At the r²SCAN level, Cu diffusing interstitially in tetragonal strontium titanium oxide (charge state +2, unpaired electrons: 1) shows an E$_{mig}$ for 3D diffusion of 1.81 eV.
At the r²SCAN level, a random alloy of Sc2Ge0.5Si1.5O7 (C2/m) shows an E$_f$ of -3.27 eV/atom.
According to r²SCAN, the (100) surface of La2(HPO3)3·H2O (C2/c) (ending in HO over H, from the bulk band edges) has an electron affinity χ of 2.34 eV.
According to r²SCAN+rVV10, a (010) slab of strontium manganese antimonide Sr$_2$MnSb$_2$ (Pnma, no. 62) (SrSb-terminated, with Mn beneath, from the bulk band edges) has an ionization potential of 3.93 eV.
At the r²SCAN level, a neutral B vacancy in Cr2NiB2 (Immm) (B-rich) shows an energy of formation of 2.01 eV.
According to r²SCAN+rVV10, a substitutionally disordered alloy of WS$_{0.5}$Se$_{1.5}$ (P6$_3$/mmc, no. 194) has a ⟨d$_{NN}$(W–S)⟩ of 2.41 Å and a ⟨d$_{NN}$(W–Se)⟩ of 2.53 Å.
At the r²SCAN level, a (010) slab of SrAl$_2$SiO$_3$N$_2$ (P2$_1$2$_1$2$_1$, no. 19) (terminated by N (out of AlN), with Al (out of AlN), Sr, O, AlON, SiO, SiO, AlON, O, Sr, AlN, AlN and Sr beneath) shows an occupied surface-state energy referenced to the valence band top of 1.04 eV, an onset of empty surface states below the bulk CB edge of 0.87 eV and an isotropic surface stress f (tensile positive) of -0.5 N/m.
At the HSE level, Cl on O's site in Pr4Ga2O9 (P21/c) (site 4e at 0.42 0.0 0.11) (remark: 4f levels left out) shows a (+/−) thermodynamic transition level above the valence band edge of 4.36 eV and a (+/−) thermodynamic transition level below the conduction band edge of 0.79 eV.